Sc6Sn2N [#225] by r²SCAN => DOS within ~0.2 eV of EF 1.065 states/eV per atom, Voigt–Reuss–Hill shear modulus 41.10 GPa, VRH-averaged elastic modulus E 106.4 GPa, single-crystal elastic constant C11 118.6 GPa, single-crystal elastic constant C12 70.03 GPa, single-crystal elastic constant C44 58.43 GPa
HfNiTi2Si4 [#6] by mBEEF => DOS within ~0.2 eV of EF 0.526 states/eV per atom
WTaN2 [#156] by HISS+SOC => DOS within ~0.2 eV of EF 0.570 states/eV per atom, avg. Fermi velocity vF 2.934 10⁵ m/s
CuSnAs [#186] by LAK => DOS within ~0.2 eV of EF 0.328 states/eV per atom
PtPd2 [#164] by GGA-PBEsol => DOS within ~0.2 eV of EF 1.944 states/eV per atom, avg. Fermi velocity vF 3.065 10⁵ m/s, isotropically averaged Drude plasma energy 7.344 eV, unscreened plasma energy in the basal plane 7.435 eV, Drude plasma frequency for light polarized along c 7.160 eV, directionally averaged resistivity–mean free path product 4.365 10⁻¹⁶ Ω m²
Cs2MnI5Br [#107] by LDA => DOS within ~0.2 eV of EF 0.249 states/eV per atom, spin polarisation near the Fermi level 27.63 %, maximum local spin moment 3.189 μB
tantalum monoarsenide [#71], at the lattice parameters of TaSi by AM05 => DOS within ~0.2 eV of EF 0.581 states/eV per atom, avg. Fermi velocity vF 5.192 10⁵ m/s
ZrAl3-type Pd3In [#139], uniaxial strain ∥ [001]: -1% by r2SCAN+SOC => DOS within ~0.2 eV of EF 0.295 states/eV per atom, E_strained − E_unstrained 0.372 meV per atom, σ (uniaxial, tension positive) -0.706 GPa
Si2Te [#63], pressure: 4 GPa by r2SCAN+rVV10 => DOS within ~0.2 eV of EF 0.154 states/eV per atom
La2Rh3Ge [#166], -4.5% biaxial (0001) strain at constant perpendicular cell length by WC => DOS within ~0.2 eV of EF 0.528 states/eV per atom
hR24-tungsten triboride [#166] by BLYP => DOS within ~0.2 eV of EF 0.109 states/eV per atom
Cu2TeS [Cmc21], on the lattice of Ag2TeS by r²SCAN (remark: doubtful: a control may not isolate what it is meant to, or may not be quite as described) => DOS within ~0.2 eV of EF 0.106 states/eV per atom
MgRhNi2C [#123], at the lattice parameters of MgCoNi2C by SCAN => DOS within ~0.2 eV of EF 0.365 states/eV per atom, maximum local spin moment 0.000 μB
GeMoTe3 [#148] by optB88-vdW => DOS within ~0.2 eV of EF 0.426 states/eV per atom, spin polarisation near the Fermi level 48.58 %, maximum local spin moment 2.202 μB
B2 VRu, biaxially strained by +1.5% in the (110) plane by GGA-PBEsol => DOS within ~0.2 eV of EF 1.655 states/eV per atom, avg. Fermi velocity vF 2.934 10⁵ m/s, E_strained − E_unstrained 7.307 meV per atom, average in-plane normal stress (+ tensile, − compressive) 5.703 GPa
Cu2Ga [P-3m1] by r2SCAN+SOC => DOS within ~0.2 eV of EF 0.211 states/eV per atom